Simulation summary

Task: estimate the r2SCAN result for CsH2SI (space group Pmma) (lattice fixed to that of RbH2SI).
Answer: mean distance to the closest neighbouring atom 2.067 Å and ⟨dNN⟩ (Cs site, 10-fold coordination) 3.774 Å

Task: estimate the r2SCAN result for CaZnBr2 (space group R-3m) (lattice fixed to that of CaHgBr2).
Answer: mean distance to the closest neighbouring atom 3.179 Å and ⟨dNN⟩ (Zn site, 12-fold coordination) 4.118 Å

Q: What does r²SCAN+D3(BJ) give for 1T-VTe2 (space group P-3m1) (-4.5% biaxial strain in the (0001) plane, other dimensions held)?
A: The mean distance to the closest neighbouring atom is 2.667 Å, the minimum first-shell distance around Te is 2.667 Å and the distance from Te to its farthest first-shell neighbor is 2.667 Å.

Q: What does r2SCAN give for CsLi2Au3Br6 (space group C2/m) (remark: doubtful: two programs disagree under PBEsol)?
A: The mean distance to the closest neighbouring atom is 2.552 Å and the lattice parameter c is 8.115 Å.

Task: estimate the PBEsol result for CuZnBi (space group F-43m) (lattice fixed to that of CuSnBi).
Answer: mean distance to the closest neighbouring atom 2.847 Å and ⟨dNN⟩ (Zn site, 4-fold coordination) 2.847 Å

Task: estimate the r2SCAN result for Ag2B2SeTe3 (space group C2) (ε_biax = +3% in the (001) plane, all other strains zero).
Answer: mean distance to the closest neighbouring atom 2.365 Å, minimum first-shell distance around B 2.114 Å and distance from B to its farthest first-shell neighbor 2.356 Å

Task: estimate the r2SCAN result for Sc2Se (space group I4/mmm) (lattice fixed to that of Sc2Te).
Answer: mean distance to the closest neighbouring atom 2.936 Å and ⟨dNN⟩ (Se site, 9-fold coordination) 2.990 Å

Q: What does PBEsol give for CaPN (space group P2_1/m) (lattice fixed to that of CaAsN)?
A: The mean distance to the closest neighbouring atom is 1.923 Å and the P-site bond distance averaged over the first neighbor shell is 1.659 Å.

Q: What does PBEsol give for Zr6Ta3Ir2Rh (space group Cmmm) (ε_biax = +2.25% in the (100) plane, all other strains zero)?
A: The mean distance to the closest neighbouring atom is 2.875 Å, the minimum first-shell distance around Ta is 2.970 Å and the distance from Ta to its farthest first-shell neighbor is 3.487 Å.

Q: What does r2SCAN give for Ba2ZrPbO6 (space group Fm-3m) (+1% [111] uniaxial strain, lateral dimensions fixed)?
A: The mean distance to the closest neighbouring atom is 2.279 Å, the minimum first-shell distance around Ba is 2.999 Å and the distance from Ba to its farthest first-shell neighbor is 3.021 Å.

Task: estimate the r2SCAN result for YGa (space group Cmcm) (lattice fixed to that of YSi).
Answer: mean distance to the closest neighbouring atom 2.733 Å and ⟨dNN⟩ (Ga site, 2-fold coordination) 2.513 Å

Task: estimate the HSE06 result for AgTl2TaO4 (space group Cm) (lattice fixed to that of KTl2TaO4).
Answer: mean distance to the closest neighbouring atom 2.101 Å and ⟨dNN⟩ (Ag site, 4-fold coordination) 2.461 Å